{"formula": "a-InGaZnO₄ model prepared by cooling at 3 K/ps", "case": "Ga atom (bonded to 4 O; 3.50 Å from the defect) at interstitial H (charge +1; as a hydroxyl; nearest metals Zn at 2.5 Å, Zn at 2.6 Å, In at 2.7 Å, Zn at 2.9 Å and Zn at 3.0 Å)", "xc": "HSE06 on r2SCAN geometries", "remark": "such values missed their lab check; a learned potential made the glass", "quadrupole coupling C_Q of ⁷¹Ga [MHz]": -5.3}